With r2SCAN+U, we obtain for a neutral O vacancy in Cr2UO6 [P-31m] (O-rich) a formation energy E_f of 4.64 eV. With r²SCAN, we obtain for tetragonal Ni2LaSi2 [I4/mmm] a ΔEf of -0.78 eV/atom. With r²SCAN, we obtain for tetragonal CuPdCeSi2 [I-4m2] a density of 7.11 g/cc, an energy relative to competing phases of 1 meV atom⁻¹, a cohesive energy per atom of 5.04 eV/atom and a D(EF) of 0.61 per eV per atom. Calculations on the (100) surface plane of monoclinic V8CuCa7O16 [C2] with r²SCAN yield a surface energy σ of 1.00 J/m^2. Calculations on Zr2NbSi2 [P4/mbm] with r²SCAN yield a cell volume per atom of 17.8 Å3/atom. Calculations on orthorhombic NiScB2 [Pnma] with r²SCAN yield a density of 5.06 g/cc, an energy relative to competing phases of 95 meV atom⁻¹, a cohesive energy per atom of 5.90 eV/atom and a D(EF) of 0.44 per eV per atom. Calculations on trigonal Bi2SbSe3 [P-3m1] with r2SCAN+D4 yield a density of 7.20 g/cc and a D(EF) of 0.039 per eV per atom. With r2SCAN+rVV10, against HSE06's band edges, we obtain for V on Cd's site in Cd2ZnTe3 [Cc] a depth of the donor charge transition level from the CBM of 0.97 eV and a min(ET − EV, EC − ET) for the deepest defect level of 0.79 eV. Calculations on the (0001) surface plane of rhombohedral Sn2Pt3Mg2 [R3m] with r²SCAN yield a surface energy σ of 0.83 J/m^2. Calculations on tetragonal TaTiCrO6 [P4_2nm] with r2SCAN+U yield a net spin moment of 0.00 μB/atom. Calculations on cubic ZnPb15Te16 [Im-3m] with HSEsol yield a cell volume per atom of 32.7 Å3/atom. Calculations on Hg2GeSiP4 [I-4] with derived from HSE06, and from the study of doping limits (r2SCAN+rVV10, against HSE06's band edges) yield an energy difference between the n-type and p-type doping limits of 1.11 eV.